{"formula": "TiZrSrBaO6", "sg": "Pmm2, #25", "xc": "SevenNet-l3i5 (machine-learned potential)", "bulk modulus [GPa]": 130}
{"formula": "Sn2Ni3Ag3", "sg": "R3m, #160", "xc": "PET-OMat-S (machine-learned potential)", "atomic volume [Å³ per atom]": 16.1}
{"formula": "InAgPCl", "sg": "P3m1, #156", "case": "+1.5% biaxial strain in the (10-10) plane", "xc": "DFT-PBE", "atomic volume [Å³ per atom]": 27.7}
{"formula": "Be2NiCdAl2", "sg": "Pm", "case": "at 12 GPa", "xc": "DFT-PBE", "unit-cell edge length a [Å]": 5.118, "lattice parameter b [Å]": 5.194, "c lattice constant [Å]": 6.183, "density [g/cm3]": 5.263, "nearest-neighbor distance averaged over all atoms [Å]": 2.240, "average of the 12 shortest interatomic distances from the Cd site [Å]": 2.731}